Calculated properties

Q: What does HISS give for an O vacancy with 2 Y substituting for 2 adjacent Hf near the monoclinic HfO2(001)/amorphous SiO2 interface (at a depth of 0.2 Å in monoclinic HfO2 from interface 1) (remark: one site in one model; a metastable level in HSE06; the defect moves or rebonds away from this site; the same calculation in HSE06 missed its lab check)?
A: The height of the +1/0 charge-state transition level above the valence band maximum of monoclinic HfO2 is 0.08 eV.